Computed values

Crystal & Space group & System & Method & Remark & Surface energy [J/m2] \\
\hline
SnI$_{2}$Br$_{2}$(31$\bar{1}$) & C2/c, no. 15 & - & r²SCAN+rVV10 & - & 0.1 \\
NbRh4In3 & I4/mmm & (001) surface & r²SCAN & - & 1.6 \\
Al$_{2}$BiSb(110) & I$\bar{4}$2d, no. 122 & - & r²SCAN+rVV10 & - & 0.7 \\
bixbyite-type V$_{2}$O$_{3}$(111) & - & - & r²SCAN & may be polar & 1.1 \\